Calculated properties

Task: estimate the r2SCAN+rVV10 result for interfacial Ru in the Rh(111)/two-layer graphene coincidence supercell (one solute atom per 0.81 nm², matched at 13:16 surface cells, rotated by 13.9°, graphene strained by -1.6% and -1.6%) (remark: not checked against measurements; an idealized interface, with no sites tried inside the graphene; the host has moments that may be an artifact).
Answer: free-surface segregation energy from a substitutional site in bulk Rh (negative if bound) (solute on the Rh fracture surface) -0.11 eV